formula; case; theory; remark; binding energy Eb of the molybdenum 3d5/2 level with respect to the Fermi energy after calibration to one experimental line [eV]; EB(Mo 3d5/2) − EB(substrate Mo 3d5/2) [eV]
bare Mo(110) surface; "surface Mo atom (bonded to 10 Mo, and to C and O of the adsorbate; level with the adsorbate-free surface's top heavy atom; one of 3 alike) beside the adsorbed product of the step CoCp(CO)2 → Co(C5H5)(CO)* + CO*, coverage 0.89 per nm²"; RPBE ΔSCF on r²SCAN+rVV10 geometries; "its lab check passed, but had no case like this; the product may have lower forms"; 227.83; -0.06